Compound & Space group & Case & Theory & Remark & Result \\
\hline
Ba$_{3}$SnO & Imma & - & GGA-PBEsol & without LO-TO splitting & top optical phonon 287 cm⁻¹ \\
Rb$_{2}$LaBiTeS$_{3}$ & Pm & - & HSE & doubtful & hole mass (harmonic mean over directions) 1.087 m_e \\
TiTaCr$_{4}$ & F$\bar{4}$3m & -1% biaxial strain in the (110) plane & r²SCAN & - & density 9.097 g/cm³; mean distance to the nearest neighbour 2.541 Å; shortest distance from Ti to its first shell of neighbours 2.811 Å; longest distance from Ti to its first shell of neighbours 2.977 Å; strain normal to the (110) plane 0.978 % \\
Zr$_{5}$CN$_{4}$ & P$\bar{6}$m2 & on the lattice of Nb5CN4 & r²SCAN & - & mean distance to the nearest neighbour 2.225 Å; mean distance from the Zr site to its 6 nearest neighbours 2.237 Å \\
TeSe$_{3}$O$_{12}$ & P2 & - & DFT-LDA & doubtful: it includes the strain energy of another functional's geometry & energy of mixing from TeO3 and SeO3 in the Pnna structure 8.232 meV/atom \\
MgAgZn & I4mm & on the lattice of MgRhZn & r²SCAN & - & resistivity times mean free path, ρλ (in the basal plane) 9.220 10⁻¹⁶ Ω m²; resistivity times mean free path, ρλ (along c) 13.47 10⁻¹⁶ Ω m² \\
HfMoB4 & P6/mmm & - & r²SCAN & without LO-TO splitting & top optical phonon 799 cm⁻¹ \\
Sr$_{2}$AgAuAsPO$_{8}$ & Amm2 & - & GGA-PBEsol & - & hole mass (harmonic mean over directions) 1.678 m_e; shear modulus (Hill average) 26.99 GPa; Young's modulus (Hill average) 73.89 GPa; highest zone-centre vibration of the computed cell 968.8 cm⁻¹; energy of mixing from Sr2Ag2AsPO8 and Sr2Au2AsPO8 in the Amm2 structure 5.44 meV/atom; Poisson's ratio (Hill average) 0.369 \\